Simulation summary

an isolated pair of neutral Ne and Se atoms, lowest electronic state found, relative to the separate atoms | scalar-relativistic LDA (remark: not checked against measurements) | interaction potential at an internuclear distance of 0.45 Å: 932.7 eV | interaction potential at an internuclear distance of 0.5 Å: 691.0 eV | interaction potential at an internuclear distance of 0.6 Å: 403.6 eV | interaction potential at an internuclear distance of 0.7 Å: 240.3 eV | interaction potential at an internuclear distance of 0.8 Å: 141.3 eV | interaction potential at an internuclear distance of 0.9 Å: 83.45 eV